ordered In0.125Ga0.5Al0.375N [Pm], neutral Ga vacancy (V(Ga)) (site 4 of 4), 64-atom supercell, referenced to the pure elements; DFT (PBEsol); formation enthalpy 7.72 eV
MoOBr4 [I4], neutral Br self-interstitial (Br(i)), supercell of 30 atoms; r2SCAN+rVV10; largest displacement of a host atom 0.762 Å
ordered W0.5Mo0.5SeTe [Cm], 2D sheet, 3L; GW (G0W0 from r2SCAN); computed min. direct gap 1.543 eV
intermetallic Sc2ZnGa, (110) thin film, approximately 9 Å thick, with Au on the outermost Ga sites; DFT (PBEsol); E_vac − EF 3.84 eV